Simulation summary

Sc3InN4 [C2/c], +1.5% biaxial strain in the (001) plane; MACE-MPA-0 (machine-learned potential); strain energy: 6.618 meV per atom; average in-plane stress (tensile positive): 5.856 GPa
In3Al2PSb4 [C2], +1.5% biaxial strain in the (001) plane; PET-OMAD-S (machine-learned potential); strain energy: 3.322 meV per atom; average in-plane stress (tensile positive): 1.161 GPa
Ni5CuGa4 [P4/mmm], -0.8% biaxial strain in the (001) plane; PET-OMAD-S (machine-learned potential); strain energy: 0.381 meV per atom; average in-plane stress (tensile positive): -0.589 GPa
Ba2Li6In [P-3m1], +3% uniaxial strain along [0001]; PET-OMat-S (machine-learned potential); strain energy: 1.567 meV per atom; axial stress under uniaxial loading (tensile positive): 0.558 GPa
ZnCl2, sheet, +0.75% biaxial strain in its plane; PBEsol; strain energy: 0.099 meV per atom; mean in-plane stress (σxx + σyy)/2 (negative in compression): 0.457 N/m
ZrGeO4 [P4/nbm], +2% biaxial strain in the (001) plane; rigid-ion Morse (force field); strain energy: 13.09 meV per atom; average in-plane stress (tensile positive): 9.684 GPa
Ta4Mo3 [C2/m], +1% biaxial strain in the (001) plane; EAM (force field); strain energy: 3.313 meV per atom; average in-plane stress (tensile positive): 3.121 GPa
Ru4CoIr7 [C2], -1.2% uniaxial strain along [010]; CHGNet 0.3.0 (machine-learned potential); strain energy: 1.536 meV per atom; axial stress under uniaxial loading (tensile positive): -3.070 GPa
Ti7Bi [I4/mmm], -1.5% biaxial strain in the (110) plane; MACE-MPA-0 (machine-learned potential); strain energy: 5.893 meV per atom; average in-plane stress (tensile positive): -3.552 GPa
BaTiSe3 [P3m1], +4.5% shear strain between [0001] and [11-20]; MS2; strain energy: 4.956 meV per atom; shear stress τ: 1.329 GPa
BaSr2RuSb2O6 [P3m1], +3% biaxial strain in the (0001) plane; PET-MAD-S 1.6 (machine-learned potential); strain energy: 14.26 meV per atom; average in-plane stress (tensile positive): 4.500 GPa
Rb4HfSe4 [I-42m], +0.75% biaxial strain in the (001) plane; r²SCAN; strain energy: 0.389 meV per atom; average in-plane stress (tensile positive): 0.186 GPa